First-principles data

At the RPBE//rev-vdW-DF2 level, I atom transfer from adsorbed SiF₃I to the Si-terminated TaSi₂(10-12) surface, leaving SiF₃* (remark: the reactant is unbound in this method, so this means little) shows an ETS − EIS, with the adsorbed reactant as initial state of 0.54 eV.
According to optB88-vdW//rev-vdW-DF2, the transfer of one nitrogen atom from adsorbed HCN to the Mo/N-terminated β-Mo₂N(001) surface to leave adsorbed CH (remark: the same calculation in rev-vdW-DF2 missed its lab check) has an ETS − EIS, with the adsorbed reactant as initial state of 1.72 eV and an Ea,app (from the gas-phase reactant) of -0.58 eV.
According to RPBE//rev-vdW-DF2, the reaction Co(tmeda)Cl2* → CoCl2* + tmeda* on Co(0001) (tmeda: tetramethylethylenediamine) (remark: a bond is so stretched that an adsorbate may be little more than its pieces; a lower path, on which other bonds change too, may exist; the barrier may be far too high, as the path may not begin at the reactant's lowest pose; it probably has a faster way to split; only an estimate, as no saddle converged) has an ETS − EIS, with the adsorbed reactant as initial state of 2.16 eV.
At the RPBE//rev-vdW-DF2 level, the reaction SiH2OH* → SiHOH* + H* on Si-terminated tetragonal WSi2(112) shows an ETS − EIS, with the adsorbed reactant as initial state of 0.49 eV.